Computed values

Formula	Space group	System	Theory	Remark	Result
zincblende InP	F-43m, cubic	In_P, total magnetization (μB): 0 for q = +4, 1 for q = +3	HISS	one charge is never the lowest (negative U); such values missed their lab check	relaxation energy (charge +4, from the geometry of charge +3) 0.60 eV; Huang Rhys factor (charge +4, from the geometry of charge +3) 52; effective phonon energy (charge +4, along the +4/+3 configuration coordinate) 11 meV; relaxation energy (charge +3, from the geometry of charge +4) 0.55 eV; Huang Rhys factor (charge +3, from the geometry of charge +4) 56; effective phonon energy (charge +3, along the +4/+3 configuration coordinate) 9 meV
reaction Mo((CH3)3CN)2(N(CH3)2)2* → Mo((CH3)3CN)2(CH3NCH2)(N(CH3)2)* + H* on Si-terminated tetragonal MoSi2(112) precovered with 1.8 (CH3)3CN per nm²	-	surface cell area 1.65 nm²	RPBE//rev-vdW-DF2	the barrier may be far too high, as the path may not begin at the reactant's lowest pose; the surface itself rearranges; only an estimate, as no saddle converged	energy of the transition state relative to the gas-phase reactant 3.46 eV; energy of the transition state less that on the clean surface, both relative to the gas 1.41 eV
alpha-quartz SiO2	-	nearest-neighbor S_O–Sn_Si pair, charge-state-specific ground-state geometry	HSE	not checked against measurements	relaxation volume (charge +1, Fermi level at the valence band top) 22.9 Å³; relaxation volume (charge +1, Fermi level at the conduction band bottom) 39.7 Å³
zincblende CdTe	F-43m, cubic	nearest-neighbor Va_Te–H_i pair, charge state -1	r²SCAN	the vacancy's electrons may be shared out unevenly	Bader charge of Te (mean over 4 atoms 5.2 Å from the defect's centre) -0.61 e; Bader charge of Cd (mean over 2 atoms 6.2 Å from the defect's centre) 0.58 e
B diffusion into the W(110) surface	-	B coverage 1.8 × 10¹⁴ cm⁻², on-surface → subsurface (to 2.15 Å depth), lowest-energy site for each	BEEF-vdW + harmonic transition-state theory on rescaled rev-vdW-DF2 geometries and vibrations	not checked against measurements; a lower route may have been missed	log10 of the rate constant in s⁻¹ (200 °C) -15.4; log10 of the rate constant in s⁻¹ (300 °C) -10.5; log10 of the rate constant in s⁻¹ (400 °C) -7.0
Br in place of one Ti atom 4.6 Å below the Si/Ti-terminated C54-TiSi2(131) surface	-	axes a < b < c, Br relaxes off the site	rev-vdW-DF2	a host atom moved far off its site; metastable, as a structure with a displaced host atom lies lower	height of Br above the clean surface's top atoms -3.80 Å; displacement of Br from the lattice site 1.04 Å; distance from Br to the nearest Si 2.52 Å; distance from Br to the nearest Ti 2.62 Å; Bader charge of Br -0.65 e; largest displacement of a host atom 1.28 Å
a-In-Zn-O (cation ratio In:Zn = 2:1)	-	O atom (bonded to 3 In and 1 Zn; 3.24 Å from the defect) at an O vacancy (charge +2; the missing O was bonded to 3 In; nearest metals In at 1.9 Å, In at 2.2 Å, In at 2.5 Å, In at 3.0 Å and In at 3.2 Å)	HSE06 on r²SCAN geometries	such values missed their lab check; a learned potential made the glass	quadrupole coupling C_Q of ¹⁷O -2.23 MHz
reaction CoCp(CO)2(g) + 1/6 (CH3)2NNH2(g) → Co(s) + CpH(g) + 1/3 HCN(g) + 2 CO(g)	-	-	rev-vdW-DF2	this method missed its lab check, putting depositions too far uphill	electronic reaction energy 2.26 eV; reaction free energy with each gas at 1 bar (200 °C) 0.54 eV; reaction free energy with each gas at 1 bar (300 °C) 0.21 eV; reaction free energy with each gas at 1 bar (400 °C) -0.10 eV